DFT results

At the hybrid DFT (HSE06) level, PtHfS4 (P-3m1) shows a computed min. direct gap of 2.15 eV and a bandgap calculated with spin–orbit coupling (SOC) of 1.43 eV.
At the hybrid DFT (HSE06) level, SrCaBN2Cl (Pnma) shows a computed min. direct gap of 4.20 eV.
According to hybrid DFT (HSE06), Tl2TiO3 (Pnma) has a computed min. direct gap of 2.56 eV, a bandgap calculated with spin–orbit coupling (SOC) of 2.47 eV, a calculated density of 6.97 g/cm³ and a ΔE vs. competing phases of -67 meV per atom.
At the r2SCANh level, AgTaO3 (R-3c) shows a computed min. direct gap of 3.30 eV, a bandgap calculated with spin–orbit coupling (SOC) of 3.15 eV, a calculated density of 9.28 g/cm³ and a ΔE vs. competing phases of -6 meV per atom. Experimentally, AgTaO3 (perovskite type) has a density of 9.244 g/cm³ (X-ray cell volume).
At the hybrid DFT (HSE06) level, Ba2HfO4 (I4/mmm) shows a computed min. direct gap of 5.05 eV and a bandgap calculated with spin–orbit coupling (SOC) of 4.85 eV.
At the hybrid DFT (HSE06) level, Ga5(As4O13)(AsO4)3 (P3) shows a computed min. direct gap of 4.52 eV and a bandgap calculated with spin–orbit coupling (SOC) of 4.47 eV.
According to DFT (r2SCAN), La2O(O2)2 (C2/c) has a computed min. direct gap of 3.90 eV.
At the r2SCANh level, Mn2InTaO6 (R3) shows a computed min. direct gap of 3.39 eV, a calculated density of 7.08 g/cm³ and a ΔE vs. competing phases of 20 meV per atom.